rock-salt LuBi (Fm-3m) by r2SCAN+rVV10 -> incompressibility 63 GPa
orthorhombic Ca2NiPdZn (Imm2) by r2SCAN -> Ni quadrupolar coupling constant CQ (absolute value) 17.6 MHz, highest nuclear quadrupole resonance frequency of nickel 9.32 MHz, main component Vzz of the EFG tensor at Pd -12.8 ×10²¹ V/m², asymmetry parameter of the electric field gradient at Pd 0.69, Pd quadrupolar coupling constant CQ (absolute value) 205 MHz, highest nuclear quadrupole resonance frequency of palladium 57.0 MHz
tetragonal Gd10S19 (P42/n) by r2SCAN -> average electron effective mass 0.44 mₑ
orthorhombic Ba2MnZrSe5 (Cmc21) by r2SCAN+rVV10 -> slope of Eg versus pressure -51.7 meV/GPa, theoretical slope of Eg versus the natural logarithm of volume 2.18 eV, theoretical hydrostatic deformation potential of the lowest direct gap (dE/d ln V) 1.68 eV, volume dependence of the magnetic moment, ∂ln m/∂ln V 0.09, B 42.1 GPa
rhombohedral Zr2VMn3 (R-3m) by r2SCAN -> shear modulus 66.6 GPa, tensile modulus 159 GPa, Poisson ratio (ν) 0.20, crystal density 6.61 g/cm^3, B 86.6 GPa, universal anisotropy index A^U 0.24
Na3ReCl7 (Cm) by r2SCAN+rVV10 -> atomic volume 27.4 Å^3/atom
monoclinic BaAg(CO3)2 (C2/c) by r2SCAN -> ΔEf -1.65 eV per atom
hexagonal SrPdCu (P-6m2) by r2SCAN -> Pd quadrupolar coupling constant CQ (absolute value) 84.0 MHz, highest nuclear quadrupole resonance frequency of palladium 25.2 MHz, main component Vzz of the EFG tensor at Cu 4.79 ×10²¹ V/m², asymmetry parameter of the electric field gradient at Cu 0.00, Cu quadrupolar coupling constant CQ (absolute value) 25.5 MHz, highest nuclear quadrupole resonance frequency of copper 12.7 MHz